{"compound": "InZnRh4Sc2", "space_group": "R-3m, rhombohedral", "method": "DFT-r2SCAN", "principal EFG component Vzz at the Sc site [×10²¹ V/m²]": 0.16, "asymmetry parameter η of the Sc EFG tensor": 0.00, "Sc NQCC (absolute value) [MHz]": 0.828, "max. NQR freq. (Sc) [MHz]": 0.177, "principal EFG component Vzz at the Zn site [×10²¹ V/m²]": -0.64, "asymmetry parameter η of the Zn EFG tensor": 0.00}
{"compound": "barium calcium borate fluoride", "space_group": "Cm, monoclinic", "method": "DFT-r2SCAN", "mean Ba Bader volume [Å3]": 24.8, "mean Ca Bader volume [Å3]": 11.0, "mean B Bader volume [Å3]": 1.8, "mean O Bader volume [Å3]": 16.4, "mean F Bader volume [Å3]": 15.6}
{"compound": "C18H8CuF4N2O4", "space_group": "P-1, triclinic", "method": "r2SCAN+rVV10", "C45 [GPa]": 4.2, "C46 [GPa]": -1.1, "C56 [GPa]": -1.0}
{"compound": "IrSrSbO6", "space_group": "P-31c, trigonal", "method": "DFT-r2SCAN", "mean Ir spin magnetic moment including the spin polarization it induces [μ_B]": 2}
{"compound": "Nb5Ga2Sn", "space_group": "Fmmm", "method": "DFT-r2SCAN", "closest Nb–Nb contact distance [Å]": 2.49, "closest Ga–Ga contact distance [Å]": 2.55, "first-neighbor distance r(Nb–Ga) [Å]": 2.69, "first-neighbor distance r(Nb–Sn) [Å]": 2.85}
{"compound": "NiMg3", "space_group": "Pnma, orthorhombic", "method": "DFT-r2SCAN", "volume per atom [A^3/atom]": 18.4}
{"compound": "Be2GeSiP4", "space_group": "I-4, tetragonal", "method": "DFT-r2SCAN", "electron mass m* in the basal (ab) plane [m₀]": 0.34, "me* along c [m₀]": 0.45}
{"compound": "Ba2HgTe2F2", "space_group": "P-4m2", "method": "r2SCAN+rVV10", "electron occupation of the 5p subshell per tellurium atom": 5.1, "DOS-weighted average of E − E_VBM over occupied Te 5p states [eV]": -1.47, "electron occupation of the 2p subshell per fluorine atom": 5.7, "DOS-weighted average of E − E_VBM over occupied F 2p states [eV]": -5.04}
{"compound": "Li3FeCO7P", "space_group": "P21/m, monoclinic", "method": "r2SCAN+U", "hole effective mass along the a axis [m₀]": 3.1}
{"compound": "YNa2SbSe4", "space_group": "P2/m, monoclinic", "method": "r2SCAN+rVV10", "energy spacing of the two uppermost valence bands [eV]": 1.23}
{"compound": "Pt9PdFe2", "space_group": "P4/mmm, tetragonal", "method": "DFT-r2SCAN", "Fe 3d PDOS at EF (states/eV/Fe atom)": 0.37, "Pd 4d PDOS at EF (states/eV/Pd atom)": 0.63, "Pt 5d PDOS at EF (states/eV/Pt atom)": 0.73}
{"compound": "Sn2ZrCl8", "space_group": "C2/m, monoclinic", "system": "recoil-free γ-ray resonance absorption by tin-119", "method": "r2SCAN+rVV10", "δ(Sn) relative to CaSnO3 or SnO2 [mm/s]": 4.22, "nuclear quadrupole splitting of Sn [mm/s]": 0.91, "principal EFG component Vzz at the Sn site [×10²¹ V/m²]": -9.60, "asymmetry parameter η of the Sn EFG tensor": 0.96}
{"compound": "PbLi2Cs2Br6", "space_group": "C2/m, monoclinic", "method": "r2SCAN+rVV10 shifted to the HSE06 gap", "long-wavelength index of refraction": 1.79, "ε∞": 3.21, "n at 589 nm": 1.84, "static electronic birefringence": 0.039, "Δn at 589 nm": 0.046, "Abbe value": 23}
{"compound": "Zr2RuAl3", "space_group": "P63/mmc", "method": "DFT-r2SCAN", "C11 [GPa]": 249, "C12 [GPa]": 86.7, "C13 [GPa]": 89.6, "C33 [GPa]": 279, "C44 [GPa]": 109}
{"compound": "A-site-ordered perovskite Co4Cu3YO12", "method": "r2SCAN+U", "remark": "One compound that might be among its lowest competing phases, Cu5Co19O32 (structure by analogy, space group R3m, with 56 atoms in its primitive cell), went uncalculated, so the energy above the hull may be too low", "formation energy relative to the convex hull [meV/atom]": 13}
{"compound": "VRuCaO6", "space_group": "P-31c, trigonal", "method": "r2SCAN shifted to the HSE06 gap", "calculated E_onset − Eg [eV]": 0.07, "direct absorption onset at α = 10 μm⁻¹ [eV]": 2.68, "direct absorption coefficient at 589 nm [per μm]": 0.00, "ideal solar conversion efficiency of a 0.5 micron thick PV cell without phonon-assisted absorption [%]": 12.3}